orthorhombic InSbSe3 (#36), 2D slab, number of layers: 1 by HSE06+D3 -> ionization potential 5.49 eV
(001)-oriented orthorhombic TlTaSe3 surface (#62), 7.4 Å thick film by AM05 -> ionization potential 5.03 eV
MgCN2 (I-42d), (110) surface, 12.6 Å film by vdW-DF2 (remark: doubtful: the cells may differ in a second way, such as a distortion that only some of them made, so their differences needn't come from the stated change) -> ionization potential 6.53 eV
(11-20)-oriented trigonal SrBeSbH surface (#156), 12.6 Å thick film by DFT-PBEsol -> ionization potential 4.32 eV